{"compound": "Cr3Mn3Pt2", "space_group": "P-6m2, hexagonal", "method": "WC", "computed VBM–CBM gap [eV]": 0.00}
{"compound": "MgNiO2", "space_group": "Fd-3m", "method": "DFT-PBE", "ρ [g cm⁻³]": 5.032, "⟨dNN⟩ [Å]": 2.113, "lattice parameter a [Å]": 8.468, "average distance from the Mg site to its 6 nearest neighbors [Å]": 2.109}
{"compound": "Co5Ag2Cu", "space_group": "P3m1, trigonal", "system": "-2.25% (0001) biaxial strain, out-of-plane dimension fixed", "method": "EAM (force field)", "ΔE vs. the undeformed cell [meV/atom]": 14.49, "average in-plane stress (tensile positive) [GPa]": -8.423}
{"compound": "wurtzite GaP", "space_group": "P63mc", "experimental value": "GaP (zinc blende, F-43m): static permittivity = 11.11 (300 K)", "method": "DFT-PBEsol", "remark": "doubtful", "static dielectric constant ε0": 12.3}
{"compound": "Ga2SeS", "space_group": "P6_3mc, hexagonal", "system": "uniaxially strained by -1% along [1-100]", "method": "PBE+D3", "CBM effective mass [m0]": 0.15}
{"compound": "PbSnF2Cl2", "space_group": "P4mm, tetragonal", "method": "DFT-r2SCAN", "computed VBM–CBM gap [eV]": 2.93}
{"compound": "LiMnNiF6", "space_group": "C2/c, monoclinic", "method": "PBE+U", "magnetic moment per atom [μB/atom]": 0.67}
{"compound": "Sn5Ge3Pb4", "space_group": "P3m1, trigonal", "method": "MACE-MPA-0 (machine-learned potential)", "incompressibility [GPa]": 33}